At the SevenNet-0+D3(BJ) (machine-learned potential) level, Ge substituting for Al (site 2 of 2) in Al2Ga3As5 (space group Cm) (1 in 6) shows a substitutional energy of 0.97 eV.

According to r2SCAN, a carbon atom occupying a nitrogen lattice site (next to 1 Al and 3 In) in ordered In₀.₅Al₀.₅N (space group No. 160) (site fraction 1/14) has a maximum spin magnetic moment on a single atom of 0.246 μ_B.

At the LDA level, the (11-20) surface of SrTiNi2Sb2 (space group R3m) (8.6 Å film) shows a conduction band minimum below the vacuum level of 3.45 eV.

At the r2SCAN level, a two-dimensional (2D) nanosheet of Ga₆Te₃Se₂S (remark: doubtful) shows a conduction band minimum below the vacuum level of 4.11 eV.

According to LDA, a two-dimensional (2D) nanosheet of Zr₂SnPtS₈ (space group No. 12) (1 layer thick) has a calculated Eg (direct) of 0.908 eV.

At the r2SCAN level, the (100) surface of Ag2CuSn (space group Pmn21) (4.6 Å film) shows a work function of 4.48 eV.

At the PBEsol level, a tin atom occupying a chromium lattice site in calcite-type CrBO₃ (site fraction 1/8) shows a substitutional energy of 2.41 eV.

According to revPBE, the (0001) surface of hcp Rh (space group P63/mmc) (8.8 Å film) has a density of states N(E) averaged over approximately EF ± 0.2 eV of 2.208 states/eV per atom.

At the r2SCAN level, the (110) surface of TiMoN (space group I41md) (7.4 Å film) shows a density of states N(E) averaged over approximately EF ± 0.2 eV of 0.777 states/eV per atom.

At the PBEsol level, the (0001) surface of t-Te (film thickness 15.9 Å) (remark: doubtful) shows a mean nearest-neighbour (NN) spacing of 2.839 Å and a shortest interatomic distance of 2.762 Å.

According to PBE, a neutral vacant fluorine site (site 3 of 3) in MgMn₃F₈ (space group No. 71) (24-atom supercell, referenced to the pure elements) (remark: doubtful) has an E_f of 5.82 eV.

According to PBE, the (112̄0) surface of δ1-MoN (film thickness 8.6 Å) (remark: doubtful) has a total density of states (TDOS) at EF of 0.600 states/eV per atom.

At the PBE level, ordered Ta₀.₅Nb₁.₅O₅ (space group No. 6) shows a crystal density of 4.146 g/cm^3, a mean nearest-neighbour (NN) spacing of 1.860 Å, a unit-cell parameter a of 5.717 Å, a lattice parameter b of 3.585 Å, a c of 12.11 Å and an angle between the a and c axes of the conventional cell of 90.02 degrees.

At the WC level, a neutral vacant silicon site in fluorite-type CoSi₂ (24-atom host supercell, Si-rich regime) (remark: doubtful: it includes the strain energy of another functional's geometry) shows an E_f of 2.82 eV.

According to r²SCAN+D3(BJ), ordered Sb₂Se₁.₅Te₁.₅ (space group No. 6) has a ΔHf of -0.18 eV/atom.

At the RPBE level, La4As3N (space group Pm-3m) shows a ΔHf of -1.29 eV/atom.